First-principles data

Task: estimate the rev-vdW-DF2 result for an atomically thin sheet of Hf₃ZrSe₈ (C2/m) (1L nanosheet).
Answer: E_vac − E_CBM 5.20 eV

Q: What does HSE06@PBE give for a (100)-oriented surface of NaN₃ (C2/m) (film thickness 14.8 Å)?
A: The E_vac − E_CBM is 0.88 eV.

Task: estimate the PBEsol result for a (010)-oriented surface of Ga₂AsP (Cm) (film thickness 5.9 Å).
Answer: E_vac − E_CBM 4.59 eV

Task: estimate the PBE+D3(BJ) result for an atomically thin sheet of InGaSe₂ (R3m) (2 monolayers) (remark: doubtful).
Answer: E_vac − E_CBM 4.31 eV

Q: What does MS2 give for a (110)-oriented surface of Pb₂SSe (P4/mmm) (film thickness 9.0 Å)?
A: The E_vac − E_CBM is 3.62 eV.

Task: estimate the r2SCAN result for a (101̄0)-oriented surface of Sn₃STe₂ (P3̄m1) (film thickness 15.0 Å).
Answer: E_vac − E_CBM 4.10 eV

Q: What does r2SCAN give for a (112̄0)-oriented surface of MgO₂ (R3̄m) (film thickness 4.8 Å)?
A: The E_vac − E_CBM is 1.92 eV.

Q: What does PBEsol+D3 give for a (010)-oriented surface of Sb₄Se₃Te₃ (C2/m) (film thickness 4.1 Å)?
A: The E_vac − E_CBM is 3.29 eV.

Task: estimate the LDA result for a (100)-oriented surface of CdHgS₂ (Pmn2₁) (film thickness 6.2 Å).
Answer: E_vac − E_CBM 4.45 eV

Task: estimate the PBEsol result for a (112̄0)-oriented surface of Cd₂SeTe (P3m1) (film thickness 6.6 Å).
Answer: E_vac − E_CBM 3.74 eV

Task: estimate the PBEsol result for a (010)-oriented surface of HfZrO₄ (Pmmn) (film thickness 3.6 Å).
Answer: E_vac − E_CBM 2.52 eV

Q: What does PBE0@PBE give for a (001)-oriented surface of α-PbO2-type GeO₂ (film thickness 9.7 Å)?
A: The E_vac − E_CBM is 4.59 eV.

Task: estimate the HSE06 result for a (001)-oriented surface of rutile TiO₂ (film thickness 7.3 Å).
Answer: E_vac − E_CBM 3.44 eV
Measurements on TiO2 (rutile, P42/mnm) find an electron affinity of 3.9 eV (approximate).

Task: estimate the PBE result for a (112̄0)-oriented surface of ZrSiC₂ (P6₃mc) (film thickness 8.2 Å).
Answer: E_vac − E_CBM 2.72 eV

Task: estimate the r²SCAN+D3(BJ) result for a (112̄0)-oriented surface of InGaNAs (P3m1) (film thickness 5.4 Å).
Answer: E_vac − E_CBM 4.57 eV

Q: What does LDA give for a (010)-oriented surface of SnGe₂Te₃ (Cm) (film thickness 8.6 Å)?
A: The E_vac − E_CBM is 4.33 eV.

Task: estimate the PBE+D3(BJ) result for an atomically thin sheet of β-V₂O₅ (2 monolayers).
Answer: E_vac − E_CBM 7.28 eV
When V2O5 (Pmmn) is measured, the electron affinity is 6.46 eV.

Q: What does PBEsol give for a (101̄0)-oriented surface of Sc₂InGaO₆ (P3̄m1) (film thickness 5.8 Å)?
A: The E_vac − E_CBM is 4.55 eV.

Q: What does LDA give for an atomically thin sheet of In₂SeS (Pm) (1L nanosheet)?
A: The E_vac − E_CBM is 4.77 eV.

Task: estimate the PBE+D3 result for a (110)-oriented surface of zinc-blende CdTe (F4̄3m) (film thickness 13.8 Å).
Answer: E_vac − E_CBM 3.95 eV
Measurements on CdTe (zinc blende, F-43m) find an electron affinity of 4.3 eV.

Q: What does PW91 give for the (110) surface of SnGe (F-43m) (8.8 Å film, hydrogen-capped)?
A: The E_vac − E_CBM is 4.06 eV.

Task: estimate the LDA result for a (112̄0)-oriented surface of KCaCO₃F (P6̄m2) (film thickness 12.9 Å).
Answer: E_vac − E_CBM 2.19 eV

Task: estimate the PBE result for a (112̄0)-oriented surface of AuInTe₂ (P3m1) (film thickness 9.3 Å).
Answer: E_vac − E_CBM 4.15 eV

Q: What does HSEsol give for the (11-20) surface of TlIn2P3 (P3m1) (6.3 Å film)?
A: The E_vac − E_CBM is 4.39 eV.